Simulation summary

## a-InGaZnO4 model prepared by cooling at 3 K/ps, O atom (bonded to 2 In, 1 Ga and 1 Zn; 3.21 Å from the defect) at an O vacancy holding two H (charge +2; as one H on metal and a hydroxyl; the missing O was bonded to 1 In, 1 Ga and 1 Zn; nearest metals In at 2.0 Å, Ga at 2.0 Å, Zn at 2.5 Å, Zn at 2.9 Å and Ga at 2.9 Å)
HSE06 on r2SCAN geometries results
remark: such values missed their lab check; a learned potential made the glass
oxygen-17 quadrupolar coupling C_Q: -2.77 MHz